compound & symmetry & case & measured & theory & remark & result \\
\hline
monoclinic TiPtSe$_{4}$ & P2/m, no. 10 & - & - & SOGGA & doubtful: it includes the strain energy of another functional's geometry & ΔE$_{f}$ -0.66 eV/atom \\
D019 Fe$_{3}$Ge & - & -1.2% (0001) biaxial strain & unstrained Fe3Ge (Ni3Sn type (D019), P63/mmc): saturation moment per atom = 1.65 μB (extrapolated to 0 K) & DFT (PBEsol) & - & magnetic moment 1.53 μB per atom \\
triclinic Sc$_{2}$Si$_{4}$O$_{11}$ & P$\bar{1}$, no. 2 & [100] axis strained uniaxially by -0.8% & - & rev-vdW-DF2 & - & CBM effective mass 1.25 m_0 \\
cubic TaRh$_{3}$B & Pm$\bar{3}$m, no. 221 & - & - & HSE06 hybrid DFT & doubtful: it includes the strain energy of another functional's geometry & ΔE$_{f}$ -0.44 eV/atom \\
monoclinic Na$_{2}$FeGeS$_{4}$ & C2, no. 5 & 120° spin spiral & - & DFT (PBEsol) & - & magnetic moment 0.00 μB per atom \\
monoclinic TlVS$_{2}$O$_{8}$ & C2/m, no. 12 & - & - & PET-OMat-S (machine-learned potential) & - & lowest zone-center optical phonon frequency (negative if imaginary) 30.15 cm⁻¹ \\
monoclinic C$_{7}$H$_{8}$N$_{4}$S & P2$_{1}$, no. 4 & pressurized to 2 GPa & - & HSE06+D3 & - & calculated E$_{gap}$ 3.35 eV \\
tetragonal NaMnBi & P4/nmm, no. 129 & - & - & DFT (PBEsol) & doubtful & CBM effective mass 0.13 m_0 \\
monoclinic Fe$_{2}$Au$_{6}$Li & C2/m, no. 12 & at the lattice parameters of Fe$_{2}$Au$_{6}$Cu & - & r2SCAN meta-GGA & - & calculated E$_{gap}$ 0.00 eV \\
rhombohedral K$_{5}$AuBi$_{2}$ & R$\bar{3}$m, no. 166 & - & - & MACE-MPA-0 (machine-learned potential) & - & bulk modulus K 15 GPa \\
β-TiIr & Pm$\bar{3}$m, no. 221 & pressurized to 4 GPa & - & HSE06 hybrid DFT & - & near-Fermi-level density of states (DOS, window half-width ≈ 0.2 eV) 0.775 states/eV per atom \\
Ta2CoIrGe2 & Pmc21 & +1.2% biaxial strain in the (100) plane & - & DFT (PBEsol) & doubtful: the average over energy may be far from the value at the Fermi level itself, and can even change the other way & near-Fermi-level density of states (DOS, window half-width ≈ 0.4 eV) 0.441 states/eV per atom \\
cubic BaSrNiVO$_{6}$ & F$\bar{4}$3m, no. 216 & - & - & DFT (PBEsol) & - & volume 11.4 Å³ per atom \\
TaAu5 & P4/mmm & -0.75% uniaxial strain along [100] & - & DFT-LDA & - & volume 16.6 Å³ per atom \\
cubic Pt$_{2}$Au & Fd$\bar{3}$m, no. 227 & - & - & DFT (PBEsol) & - & near-Fermi-level density of states (DOS, window half-width ≈ 0.2 eV) 0.541 states/eV per atom \\
tetragonal YbFe$_{2}$Ge$_{2}$ & I4/mmm, no. 139 & alternating spin-up and spin-down (001) planes & - & HSE06 hybrid DFT & doubtful & near-Fermi-level density of states (DOS, window half-width ≈ 0.4 eV) 0.459 states/eV per atom \\
tetragonal Ca$_{3}$GeO$_{5}$ & I4/mcm, no. 140 & - & - & r2SCAN meta-GGA & - & bulk modulus K 98 GPa \\
cubic Fe$_{13}$Ge$_{3}$ & Pm$\bar{3}$m, no. 221 & [111] axis strained uniaxially by +3% & - & HSE06 hybrid DFT & - & magnetic moment 2.36 μB per atom \\
trigonal ordered Ti$_{0.8}$Zr$_{0.2}$S$_{2}$ & P$\bar{3}$m1, no. 164 & - & - & rev-vdW-DF2 & - & volume 19.4 Å³ per atom \\
SnS2 & P21/c & -3% biaxial strain in the (100) plane, other dimensions held & - & HSE06+D3 & - & mean nearest-neighbour (NN) spacing 2.389 Å; minimum first-shell distance around Sn 2.380 Å; largest Sn–ligand distance in the first coordination shell 2.413 Å \\
RhCu6Pt & P-6m2 & - & - & HSE06 hybrid DFT & without LO-TO splitting & highest optical phonon frequency at Γ 238 cm⁻¹ \\
rhombohedral CsTaF$_{6}$ & R$\bar{3}$, no. 148 & - & - & optB88-vdW & - & calculated E$_{gap}$ 6.54 eV \\
Ru6CoSi7 & P4/mmm & - & - & DFT (PBEsol) & - & bulk modulus K 270 GPa \\
cubic ZrTe & F$\bar{4}$3m, no. 216 & - & - & HSE06 hybrid DFT & - & calculated E$_{gap}$ 0.00 eV \\